First-principles data

| Crystal | Symmetry | Functional | Height above the crystal of the lowest other structure that a search finds [meV per atom] |
|---|---|---|---|
| V4C3 | Cmmm | a search for other structures (r2SCAN, from learned potentials' guesses) | -48 |